Computed values

* orthorhombic ScCoIr₂B₂ (Cccm, No. 66), +2% biaxial strain in the (010) plane, other dimensions held: r²SCAN mean distance to the nearest neighbour 2.305 Å, shortest distance from Sc to its first shell of neighbours 3.026 Å, longest distance from Sc to its first shell of neighbours 3.090 Å
* trigonal LaHfNbO₆ (P3̄1c, No. 163), +1% biaxial strain in the (0001) plane, other dimensions held: r²SCAN mean distance to the nearest neighbour 2.065 Å, shortest distance from Hf to its first shell of neighbours 2.088 Å, longest distance from Hf to its first shell of neighbours 2.088 Å
* trigonal ordered AlSe₀.₅S₀.₅ (P3m1, No. 156), on the lattice of Ga2SeS: HSE06+D3 mean distance to the nearest neighbour 2.379 Å, mean distance from the Al site to its 4 nearest neighbours 2.426 Å
* monoclinic copper germanium sulfide, +1.5% biaxial strain in the (001) plane, other dimensions held: r²SCAN mean distance to the nearest neighbour 2.268 Å, shortest distance from Ge to its first shell of neighbours 2.227 Å, longest distance from Ge to its first shell of neighbours 2.361 Å
* r-boron nitride (R3m, No. 160), +2% biaxial strain in the (0001) plane, other dimensions held: r²SCAN+rVV10 mean distance to the nearest neighbour 1.473 Å, shortest distance from B to its first shell of neighbours 1.473 Å, longest distance from B to its first shell of neighbours 1.473 Å
* CuRh3 (I4/mmm), on the lattice of IrRh3: r²SCAN mean distance to the nearest neighbour 2.693 Å, mean distance from the Cu site to its 12 nearest neighbours 2.694 Å
* t-lanthanum niobate, +1.6% biaxial strain in the (001) plane, other dimensions held: r²SCAN mean distance to the nearest neighbour 1.982 Å, shortest distance from Nb to its first shell of neighbours 1.873 Å, longest distance from Nb to its first shell of neighbours 1.873 Å
* cubic LiHfIrGe (F4̄3m, No. 216), +4.5% shear strain between [001] and [110]: r²SCAN mean distance to the nearest neighbour 2.621 Å, shortest distance from Ir to its first shell of neighbours 2.629 Å, longest distance from Ir to its first shell of neighbours 2.762 Å
* hexagonal Ca₂PtAuP₂ (P6̄m2, No. 187), +4.5% biaxial strain in the (001) plane, other dimensions held: r²SCAN mean distance to the nearest neighbour 2.659 Å, shortest distance from Pt to its first shell of neighbours 2.415 Å, longest distance from Pt to its first shell of neighbours 2.451 Å
* rhombohedral AlB₄N₄P (R3m, No. 160), +2.4% shear strain between [11-20] and [1-100]: r²SCAN mean distance to the nearest neighbour 1.621 Å, shortest distance from Al to its first shell of neighbours 1.776 Å, longest distance from Al to its first shell of neighbours 1.889 Å
* orthorhombic ordered Ga₀.₂Al₀.₈As₀.₈Sb₀.₂ (Imm2, No. 44), on the lattice of InAl4As4Sb: r²SCAN mean distance to the nearest neighbour 2.524 Å, mean distance from the Ga site to its 4 nearest neighbours 2.516 Å
* monoclinic ordered MgHf₀.₅Ti₀.₅N₂ (P2/m, No. 10), +1.5% uniaxial strain along [001], other dimensions held: HSE mean distance to the nearest neighbour 2.153 Å, shortest distance from Mg to its first shell of neighbours 2.220 Å, longest distance from Mg to its first shell of neighbours 2.288 Å
* rhombohedral SnB₂TiS₆ (R3̄, No. 148), +1% biaxial strain in the (0001) plane, other dimensions held: HSE mean distance to the nearest neighbour 1.991 Å, shortest distance from S to its first shell of neighbours 1.817 Å, longest distance from S to its first shell of neighbours 1.817 Å
* B2 MnPd (Pm3̄m, No. 221), +2% biaxial strain in the (110) plane, other dimensions held: r²SCAN (remark: not the ground state) mean distance to the nearest neighbour 2.712 Å, shortest distance from Pd to its first shell of neighbours 2.712 Å, longest distance from Pd to its first shell of neighbours 2.748 Å
* wurtz-kesterite copper zinc silicon sulfide, +2% uniaxial strain along [100], other dimensions held: r²SCAN mean distance to the nearest neighbour 2.215 Å, shortest distance from Zn to its first shell of neighbours 2.334 Å, longest distance from Zn to its first shell of neighbours 2.369 Å
* monoclinic lanthanum yttrium oxide (P2₁/m, No. 11), on the lattice of LaScO3: GGA-PBEsol mean distance to the nearest neighbour 2.146 Å, mean distance from the Y site to its 5 nearest neighbours 2.146 Å